Crystal & Symmetry & Functional & Real part of the relative permittivity at 633 nm & Optical dielectric constant (imaginary part, 633 nm) \\
\hline
Ga$_{2}$Zn$_{3}$Y$_{3}$ & Cmcm & DFT (r2SCAN) & -3.9 & 17 \\
SnAu$_{3}$Ca$_{4}$ & R-3m & DFT (r2SCAN) & -12 & 8.3 \\
Zr$_{5}$Sb$_{3}$O & P6$_{3}$/mcm & DFT (r2SCAN) & -4.3 & 18 \\
Ru$_{4}$YP$_{12}$ & Im-3 & DFT (r2SCAN) & 20 & 12 \\